formula; space group; theory; remark; enthalpy of formation [eV/atom]; measured
Ni4Mg2In5Sn; P-42m; HSE06; -; -0.18; -
Sn2SiGe4C; Cm; PET-MAD-S 1.6 (machine-learned potential); -; 0.32; -
CaCdBr2; R-3m; RPA@r2SCAN; -; -1.62; -
CoNi2IrAl4; Pmmm; r2SCAN+rVV10; -; -0.73; -
MoTiSi3C5; P3m1; optB88-vdW; -; -0.01; -
SrMg6Ga2; P4/mmm; HSE06; -; -0.19; -
LaInTe2; R3m; rSCAN; doubtful: it includes the strain energy of another functional's geometry; -1.19; -
MgZnS2; I-42d; LDA; -; -1.20; -
YSc3Al4Pb4; Cm; r²SCAN; -; -0.33; -
LaMg2Cu2; I4/mmm; LDA; -; -0.11; -
BaMg2AgIn; I4mm; r²SCAN; -; -0.29; -
MgCd4S2Se3; Imm2; PBEsol; -; -0.73; -
ZrTiGe2O8; Immm; PBEsol; -; -2.47; -
TaTi2Al4; I4/mmm; TM; -; -0.28; -
Ti3Nb3Al2C4; P-3m1; r²SCAN; -; -0.80; -
ZnWN2; P63/mmc; SevenNet-l3i5 (machine-learned potential); -; -0.22; -
MgCd3HgO5; P1; r²SCAN; -; -1.31; -
Rb2SnF2Cl4; C2/m; BEEF-vdW; -; -2.05; -
LaCa4Mg; P4/mmm; HSE06; -; 0.02; -
CaMg2Pd3; P4/mmm; HSE06; -; -0.79; -
LaLuV2O8; I-4m2; LDA; doubtful: it includes the strain energy of another functional's geometry; -3.28; -
bismuth niobate (BiNbO4); Pbcn; r2SCAN+D3(BJ); -; -2.30; -
NbTiSb; P4/nmm; r2SCAN+D3(BJ)-ATM; -; -0.32; -
Sn2Ge4Si3C3; Cm; PET-OMat-S (machine-learned potential); -; 0.58; -
Li5PS; P4/mmm; PBEsol; -; -0.95; -
Zn2SiO4; I-42m; GAM; doubtful: it includes the strain energy of another functional's geometry; -1.87; Zn2SiO4 (R-3): formation enthalpy = -1636.7 kJ/mol, or -2.4233 eV/atom (298 K)
CdZn2HgSe3Te; Cm; HSE06; -; -0.62; -
KNaZnS2; C2/c; optPBE-vdW; -; -1.16; -
CdAg2VS4; I-4; PBEsol; -; -0.45; -
KBaSeCl; P4/mmm; PET-OMAD-S (machine-learned potential); -; -1.96; -
K3In2Cl5; I4/mmm; mBEEF; -; -1.72; -
palmierite-type Ba3Nb2O8; R-3m; LDA; doubtful: it includes the strain energy of another functional's geometry; -3.22; -